Calculated properties

Task: estimate the hybrid DFT (HSE06) result for N_O in amorphous In-Zn oxide (In:Zn = 1:1) (O site originally coordinated by three Zn at 1.92, 1.96 and 2.04 Å and one In at 2.21 Å) (remark: a learned potential made the glass; not checked against measurements, and a related check on crystals missed; the RPA puts such levels lower in energy; one site in one model; includes a lasting rearrangement of the glass).
Answer: charge-state transition level (+/-) under the CBM 0.10 eV

Task: estimate the DFT (r2SCAN) result for the 24 Zn atoms in non-crystalline In–Ga–Zn oxide with [In]:[Ga]:[Zn] = 1:3:2 (quenched structure 3, no defects) (remark: not checked against measurements; a learned potential made the glass).
Answer: initial-state ΔBE(Zn 1s), avg. of the 15 atoms bonded to 4 O vs. avg. of all Zn -0.01 eV and initial-state ΔBE(Zn 1s), avg. of the 7 atoms bonded to 5 O vs. avg. of all Zn -0.15 eV

Q: What does DFT-PBEsol give for an Al(111) substrate with a pseudomorphic V coating (remark: the same calculation in r2SCAN+rVV10 missed its lab check on wetting; the program warned about an electronic state)?
A: The mean adatom binding energy in the first ML, gas-phase atom reference (positive = bound) is 4.93 eV.

Q: What does r2SCAN on r2SCAN+rVV10 geometries give for a Hf atom (bonded to 4 N, and to 2 O of the surface) of intact adsorbed Hf(NEtMe)4 on clean m-ZrO₂(1̄11) (θ = 0.75 nm⁻²)?
A: The Hf Bader charge (ground state) is 2.48 e, the Bader charge of Hf with the core hole (hole charge included) is 2.51 e and the gain in QTAIM electron population of the adsorbate due to the core hole (exaggerates the charge transfer) is 0.28.

Q: What does hybrid DFT (HSE06) give for an O vacancy with added N near the interface of amorphous SiO2 on amorphous InGaZnO4 (0.8 Å into the amorphous InGaZnO4 from interface 1) (remark: one site in one model; not checked against measurements)?
A: The nitrogen binding energy (positive when bound, relative to the free atom) for a charge-conserving reaction at q = +1 is 4.35 eV and the nitrogen binding energy (positive when bound, relative to the free atom) for a charge-conserving reaction at q = 0 is 5.22 eV.

Task: estimate the transition-state theory on r2SCAN+rVV10 result for the reaction Ta-O + H2 → Ta-H + H-O of one molecule with one Ta-O bond in Ta₂O₅ in the amorphous state (at a typical Ta–O–Ta linkage of 167°, breaking bond 2.02 Å, target Ta bonded to 6 O, leaving O to 2 Ta) (remark: not checked against measurements; a learned potential made the glass; reducing the cations instead may be far more favourable; the attacked bond doesn't fully break; a higher saddle may lie on the way; no tunnelling or back reaction).
Answer: log10 prefactor (s⁻¹, incl. ZPE term, 25 °C) 9.5, log10 prefactor (s⁻¹, incl. ZPE term, 400 °C) 10.2 and log10 prefactor (s⁻¹, incl. ZPE term, 900 °C) 10.3

Q: What does PBEsol + Boltzmann transport with a constant mean free path give for Ge4 Ir1 (space group P3₁21, #152) (relaxed using the r2SCAN functional) (remark: the same calculation in r2SCAN missed its lab check; so anisotropic that a polycrystal's value can lie far from the mean)?
A: The normal Hall coefficient at 295 K (low field along a, negative for n-type conduction) is 10.1 ×10⁻¹⁰ m³/C, the weak-field ordinary Hall constant at 295 K for a c-axis field (positive if hole-like) is 33.0 ×10⁻¹⁰ m³/C and the direction-averaged ordinary low-field Hall coefficient R_H at 295 K (negative for electrons) is 17.7 ×10⁻¹⁰ m³/C.

Task: estimate the DFT (r2SCAN) result for C on Al's site next to interstitial O in alpha-Al2O3 (space group R-3c) (charge +2, C1 symmetry, local vibrational mode: the 4th highest of 5) (remark: its lab check passed, but had no case like this).
Answer: harmonic vibrational frequency 979 cm⁻¹, ω_harm (¹²C → ¹³C at the defect's C) 971 cm⁻¹, ω_harm (¹⁶O→¹⁸O at defect O) 958 cm⁻¹ and localized-mode frequency in the harmonic approximation with an O at 1.43 Å from the defect's O labeled as ¹⁸O rather than ¹⁶O 967 cm⁻¹